DFT results

At the r2SCAN+rVV10 level, MoN2 (Fd-3m) shows a density of 2.70 g/cm³, an energy above competing phases of 428 meV/atom and a cohesive energy of 5.25 eV/atom.